Computed values

Q: What does r2SCAN give for K6H4ClF (C2/m, #12) (remark: doubtful)?
A: The harmonic average of the effective mass of holes over crystal directions is 3.284 m0.

Q: What does LDA give for CdCa2Te3 (Immm, #71)?
A: The harmonic average of the effective mass of holes over crystal directions is 0.307 m0, the GH is 24.74 GPa, the Hill Young's modulus EH is 64.10 GPa, the ν (Hill average) is 0.296 and the polycrystalline longitudinal elastic wave velocity vl is 3.924 km/s.

Task: estimate the PBEsol result for AuAg2CsS2 (C2/c, #15).
Answer: harmonic average of the effective mass of holes over crystal directions 0.495 m0

Task: estimate the rVV10 result for C34H22S4 (C2/m) (at 0.5 GPa).
Answer: harmonic average of the effective mass of holes over crystal directions 1.145 m0

Task: estimate the r²SCAN+D4 result for carbon diselenide (CSe2) (P4_2/mnm, #136) (3 GPa) (remark: doubtful).
Answer: harmonic average of the effective mass of holes over crystal directions 0.542 m0

Q: What does PBEsol give for Cu2ZnSiS4 (Pc) (-1.5% biaxial strain in the (001) plane)?
A: The harmonic average of the effective mass of holes over crystal directions is 0.695 m0, the E_strain is 4.126 meV per atom and the average of the two in-plane principal stresses (tension taken as positive) is -2.417 GPa.

Task: estimate the PBEsol result for Ag3HfF7 (Cm) (+2.4% uniaxial strain along [100], other dimensions held) (remark: doubtful).
Answer: harmonic average of the effective mass of holes over crystal directions 5.644 m0

Q: What does PBEsol give for Pb3BaO4 (P-62c, #190)?
A: The harmonic average of the effective mass of holes over crystal directions is 0.895 m0, the GH is 16.65 GPa, the Hill Young's modulus EH is 42.76 GPa, the elastic tensor component C11 is 42.84 GPa and the elastic tensor component C12 is 27.69 GPa.

Q: What does BEEF-vdW give for silver carbonate (Ag2CO3) (P2_1/m, #11) (uniaxial [100] strain of -0.75%) (remark: doubtful)?
A: The harmonic average of the effective mass of holes over crystal directions is 1.267 m0.

Q: What does PBEsol give for double perovskite BYNO (+2.4% biaxial (001) strain at constant perpendicular cell length) (remark: doubtful)?
A: The harmonic average of the effective mass of holes over crystal directions is 1.452 m0.

Task: estimate the r²SCAN+rVV10 result for PtHfS3Te (P3m1, #156) (under uniaxial strain of +4.5% in the [0001] direction, other dimensions fixed) (remark: doubtful).
Answer: harmonic average of the effective mass of holes over crystal directions 2.479 m0

Task: estimate the r2SCAN result for VNbNa2S4 (P-6m2, #187) (remark: doubtful: the gap is so narrow that the bands may be inverted).
Answer: harmonic average of the effective mass of holes over crystal directions 0.893 m0

Q: What does non-SCC DFTB+LJ (tight binding) give for C27H22N2O (P-1, #2) (3 GPa) (remark: doubtful)?
A: The harmonic average of the effective mass of holes over crystal directions is 6.759 m0.

Q: What does BEEF-vdW give for PdRaCl6 (R-3m, #166)?
A: The harmonic average of the effective mass of holes over crystal directions is 2.014 m0, the GH is 7.41 GPa, the Hill Young's modulus EH is 19.37 GPa, the elastic tensor component C11 is 18.61 GPa and the elastic tensor component C12 is 10.74 GPa.

Task: estimate the r2SCAN result for ZnSnBeSe3 (P3m1, #156) (remark: doubtful: it relaxed to a cell whose proportions differ from the given one's by over 8%).
Answer: harmonic average of the effective mass of holes over crystal directions 0.385 m0

Q: What does r2SCAN give for CdAg2SiS2Se2 (C2, #5) (-1.6% (001) biaxial strain)?
A: The harmonic average of the effective mass of holes over crystal directions is 0.995 m0, the median of the optical transition energies is 5.490 eV, the E_strain is 2.383 meV per atom and the average of the two in-plane principal stresses (tension taken as positive) is -0.950 GPa.

Task: estimate the LDA result for C20H16 (P-1) (at 1.5 GPa) (remark: doubtful).
Answer: harmonic average of the effective mass of holes over crystal directions 2.719 m0

Q: What does PBEsol give for HfBa2Se4 (P2_1/m, #11)?
A: The harmonic average of the effective mass of holes over crystal directions is 1.146 m0.

Task: estimate the rVV10 result for Sb4TeSe3Cl4 (P3m1) (-2.4% biaxial strain in the (0001) plane).
Answer: harmonic average of the effective mass of holes over crystal directions 0.648 m0, E_strain 6.749 meV per atom and average of the two in-plane principal stresses (tension taken as positive) -1.587 GPa

Task: estimate the PBEsol result for KAsS3 (Immm, #71) (remark: doubtful).
Answer: harmonic average of the effective mass of holes over crystal directions 0.789 m0

Q: What does LDA give for WSnO5 (C2, #5) (under uniaxial strain of +3% in the [010] direction, other dimensions fixed) (remark: doubtful)?
A: The harmonic average of the effective mass of holes over crystal directions is 3.210 m0.

Task: estimate the r2SCAN result for gallium vanadate (GaVO4) (Pnc2, #30) (fixed GaNbO4 cell).
Answer: harmonic average of the effective mass of holes over crystal directions 1.909 m0

Q: What does LDA give for CsSrCO3F (P-6m2) (-3% biaxial strain in the (11-20) plane) (remark: doubtful)?
A: The harmonic average of the effective mass of holes over crystal directions is 2.027 m0.

Q: What does rVV10 give for C6Cl2N2S4 (P2_1/c, #14) (remark: doubtful)?
A: The harmonic average of the effective mass of holes over crystal directions is 3.579 m0.